DFT results

Task: estimate the DFT-r2SCAN result for Hf2Ni9Ge [P4/mmm, tetragonal].
Answer: bulk modulus K 202 GPa

Task: estimate the DFT-r2SCAN result for Y2Fe8Os3Be6 [R-3m].
Answer: bulk modulus K 140 GPa

Q: What does DFT-PBEsol give for TiV2Al [F-43m, cubic]?
A: The bulk modulus K is 158 GPa.

Q: What does DFT-r2SCAN give for C15b YMgNi4?
A: The bulk modulus K is 134 GPa.

Q: What does DFT-r2SCAN give for α-Fe?
A: The bulk modulus K is 177 GPa.
Experiment gives it a bulk modulus of 170 GPa (293 K).

Task: estimate the r2SCAN+U result for CrO [P42/mmc, tetragonal].
Answer: bulk modulus K 151 GPa

Q: What does DFT-r2SCAN give for Co4Pt4Ga [I4/mmm, tetragonal]?
A: The bulk modulus K is 219 GPa.

Q: What does r2SCAN+U give for Ca5MgFe4(CO2)2(CO3)12 [P-1]?
A: The bulk modulus K is 38 GPa.

Q: What does DFT-r2SCAN give for KW4O12 [Im-3m, cubic]?
A: The bulk modulus K is 249 GPa.

Q: What does DFT-r2SCAN give for MnCoIrSi [P4/nmm, tetragonal]?
A: The bulk modulus K is 248 GPa.

Q: What does r2SCAN+rVV10 give for AgTlGe2As4 [I-4]?
A: The bulk modulus K is 63 GPa.

Q: What does r2SCAN+U+rVV10 give for NaNi3O6 [Cmcm, orthorhombic]?
A: The bulk modulus K is 79 GPa.

Q: What does r2SCAN+rVV10 give for LiMg2BiTe [I212121]?
A: The bulk modulus K is 34 GPa.

Task: estimate the r2SCAN+U+rVV10 result for CaCu2O2 [I41/amd, tetragonal].
Answer: bulk modulus K 98 GPa

Q: What does r2SCAN+rVV10 give for K3SbTe4 [I-43m, cubic]?
A: The bulk modulus K is 14 GPa.

Task: estimate the DFT-r2SCAN result for LiAlH4 [Pban, orthorhombic].
Answer: bulk modulus K 23 GPa